DFT results

Q: What does HSE12s give for Li2RhGa (space group #216) (biaxial ε_∥ = -2.4%, (001) plane)?
A: The mean density of states in a window of roughly ±0.2 eV centred on E_F is 0.270 states/eV per atom, the ⟨v_F⟩ is 9.267 10⁵ m/s and the average in-plane stress (σ_xx + σ_yy)/2 (tensile > 0) is -1.214 GPa.

Q: What does DFT-r2SCAN give for HfIr5Al4 (space group #123)?
A: The mean density of states in a window of roughly ±0.2 eV centred on E_F is 0.185 states/eV per atom.